{"compound": "LaO⁻ formation by electron attachment to gas-phase LaOF with loss of a neutral fluorine atom", "method": "PBE0-D3(BJ)//ωB97X-D3(BJ)", "remark": "not checked against measurements", "0 K thermochemical limit for the reaction [eV]": 5.11}
{"compound": "monoclinic hafnium oxide", "system": "point defect V_O, most favourable atomic arrangement for each defect charge", "method": "hybrid DFT (HSE06)", "remark": "the supercell may bias an open shell's anisotropy; not checked against measurements", "P_min (q = +1, E_F at VBM), lowest principal value of the elastic dipole tensor P_ij (P > 0 for expansion) [eV]": -4.3, "elastic dipole P_mid (intermediate eigenvalue, positive for outward expansion of the crystal), charge +1, E_F = VBM [eV]": -1.3, "maximum principal elastic dipole, charge +1, E_F − E_VBM = 0 (positive for expansion) [eV]": 0.2}
{"compound": "P21/c ZrO2 with 6.25% of the cations replaced by Sb, charge-balanced by O vacancies at 1.56% site concentration", "system": "zero external stress, random alloy modelled by one Zr30Sb2O63 SQS", "method": "r²SCAN+rVV10", "mass per unit volume [g/cm3]": 5.856, "effective infrared-active mode frequency [1/cm]": 336}
{"compound": "amorphous InGaZnO4 quenched at 270 K/ps", "system": "O atom (bonded to 2 In and 1 Ga; 3.02 Å from the defect) at an O vacancy (charge 0; the missing O was bonded to 2 In and 1 Zn; nearest metals Zn at 1.7 Å, In at 1.8 Å, In at 2.3 Å, Ga at 3.2 Å and Ga at 3.2 Å)", "method": "DFT (r2SCAN)", "remark": "not checked against measurements; a learned potential made the glass; with the core hole its sign may differ", "O 1s BE shift (initial state only) vs. mean O BE of the defect-free film [eV]": -0.06, "initial-state chemical shift of the O 1s XPS binding energy from the same atom's defect-free value [eV]": 0.12}